DFT results

With DFT-r2SCAN, we obtain for Pb2Zn5S5Se2 (R3m) (on the lattice of Cd2Zn5S5Se2) a computed E_g of 1.18 eV.
With DFT (LDA), we obtain for arsenic telluride (R-3c) (on the lattice of Sb2Te3) a computed E_g of 0.22 eV. Measurements on unstrained As2Te3 (monoclinic, C2/m) find a band gap of 1.0 eV (0 K).
With DFT-HSE06, we obtain for Y4Au3Zn (P4/mmm) (-3% biaxial strain in the (001) plane, other dimensions held) a computed E_g of 0.00 eV.
With DFT-PBEsol, we obtain for CrB-type yttrium monosilicide (+1.5% shear strain between [001] and [010]) a computed E_g of 0.00 eV. In experiments on unstrained YSi (Cmcm), the band gap is 0 eV (metallic, no gap).
With MVS, we obtain for Ni2AuIn2 (P3m1) (at 4 GPa) a computed E_g of 0.00 eV.
Calculations on GaIn3AlN5 (R3m) (-1.5% uniaxial strain along [11-20]) with DFT-HSE06 yield a computed E_g of 1.10 eV.
Calculations on VW3NiSi7 (Pmm2) with DFT-PBEsol yield a computed E_g of 0.00 eV.
With PBEsol+SOC, we obtain for Mg3TaAu4 (P4/mmm) (on the lattice of Mg3HfAu4) a computed E_g of 0.00 eV.